Calculated properties

BaTiN2 [P4/nmm, no. 129] by HISS → calculated widest gap near the Fermi level 2.322 eV, calculated gap between filled and empty levels 2.322 eV